| formula | symmetry | system | functional | remark | result |
|---|---|---|---|---|---|
| Ba₄Ca₃Sr₂ | C2/m, #12 | - | r²SCAN | - | volume 55.5 A^3/atom |
| BaPt3Cu2 | P6/mmm | neutral Cu vacancy, 36-atom cell, from the pure elements | vdW-DF2 | doubtful: it includes the strain energy of another functional's geometry | defect formation enthalpy ΔHf 0.00 eV |
| PdF4 | Cmce | sheet, 3 layers | HSE06+D3(BJ) | doubtful | CBM depth below vacuum 9.86 eV |
| Ge₃Pd₃RuSi | Pm, #6 | - | PET-MAD-S 1.6 (machine-learned potential) | - | heat of formation -0.41 eV per atom |